DFT results

[r2SCAN meta-GGA] GaAl2 [P-3m1]: density of states within about 0.2 eV of the Fermi energy = 0.358 states/eV per atom, average electron speed at the Fermi level = 14.84 10⁵ m/s
[SCAN] TiZr4N5 [Immm]: density of states within about 0.2 eV of the Fermi energy = 0.349 states/eV per atom
[DFT (PBEsol)] LaPt4In [F-43m], +1% biaxial strain in the (001) plane: density of states within about 0.2 eV of the Fermi energy = 0.472 states/eV per atom, strain-induced change in total energy = 2.320 meV atom⁻¹, mean in-plane normal stress in the tension-positive convention = 1.966 GPa
[revPBE] TiVHfS6, free-standing 2D crystal: density of states within about 0.2 eV of the Fermi energy = 0.436 states/eV per atom, spin polarization near E_F = 77.67 %, maximum spin magnetic moment on a single atom = 0.903 μB